Simulation summary

At the ωB97X-D3(BJ) level, the transition state of the gas-phase protolysis Ir(acac)(CO)2 + (CH3)2NNH2 → Ir(CH3N(CH3)NH)(CO)2 + Hacac (singlet path; Hacac: acetylacetone (enol), acac: acetylacetonate) shows a breaking iridium–oxygen bond distance of 2.09 Å, a breaking-bond Ir-O MBO of 0.32, a breaking hydrogen–nitrogen bond distance of 2.29 Å, a breaking-bond H-N MBO of 0.04, a r_Ir–N (forming bond) of 2.04 Å and a MBO(Ir···N) for the bond being formed of 0.69.